Calculated properties

## Co3Ni in P63/mmc
r²SCAN results
ρ: 9.22 g cm⁻³
ΔE vs. competing phases: -6 meV atom⁻¹
cohesion energy: 4.73 eV atom⁻¹
DOS(EF): 0.50 per eV per atom

## DyPdPb in P-62m
r²SCAN results
ρ: 11.74 g cm⁻³
ΔE vs. competing phases: -52 meV atom⁻¹
DOS(EF): 0.29 per eV per atom

## Ni2In-type MnNiGa
r²SCAN results
ρ: 7.84 g cm⁻³
ΔE vs. competing phases: -29 meV atom⁻¹
cohesion energy: 3.93 eV atom⁻¹
DOS(EF): 0.39 per eV per atom

## Y7Al24CrO48 in C2
r²SCAN results
ρ: 4.10 g cm⁻³
ΔE vs. competing phases: 58 meV atom⁻¹
cohesion energy: 6.57 eV atom⁻¹

## Li4Zr3O8 in P2/c
r²SCAN results
ρ: 4.39 g cm⁻³
ΔE vs. competing phases: 52 meV atom⁻¹
cohesion energy: 6.14 eV atom⁻¹

## BaGa2SiS6 in P1
r²SCAN results
ρ: 3.55 g cm⁻³
ΔE vs. competing phases: -13 meV atom⁻¹
cohesion energy: 4.22 eV atom⁻¹
observed: BaGa2SiS6 (trigonal, R3): density = 3.622 g/cm³ (calculated from lattice parameters, X-ray)

## CrNb3Se10 in Cm
r2SCAN+rVV10 results
ρ: 5.93 g cm⁻³
ΔE vs. competing phases: 26 meV atom⁻¹
cohesion energy: 4.45 eV atom⁻¹
DOS(EF): 0.21 per eV per atom

## ZnNiSi2O6 in Pbca
r2SCAN+U results
ρ: 4.29 g cm⁻³
ΔE vs. competing phases: 11 meV atom⁻¹